Calculated properties

r2SCAN+U predicts that Na2FeAlMo2O10 (P-6m2) has a largest site-resolved magnetic moment of 3.84 μ_B, a μ_0M_s of 0.00 T and an energy by which FM order is favored over the best competing order of -223 meV per magnetic atom. r2SCAN+U gives monoclinic FeV(BO3)2 (P2_1/c, No. 14) a formation energy of -2.42 eV/atom. DFT (r2SCAN) predicts that hexagonal thulium monotelluride (P-6m2, No. 187) has a theoretical density of 8.75 g/cm³, a decomposition energy ΔEd (compound minus competing phases) of 2 meV/atom and a DOS at the Fermi level of 0.29 per eV per atom. r2SCAN+rVV10 predicts that monoclinic LaGaBr6 (P2/c, No. 13) (no spin) has a computed VBM–CBM gap of 3.28 eV. r2SCAN+rVV10 gives trigonal ZrSi2S6 (P-3m1, No. 164) a cell volume per atom of 20.9 Å^3/atom. DFT (r2SCAN) gives W3Ge (P42/nbc) (no spin) a cell volume per atom of 15.5 Å^3/atom. DFT (r2SCAN) predicts that monoclinic Ba(BF4)F (P2_1, No. 4) has a cell volume per atom of 13.5 Å^3/atom. DFT (r2SCAN) gives a (130) slab of orthorhombic Mn3Pb (Cmcm, No. 63) a specific surface energy of 0.77 J m-2.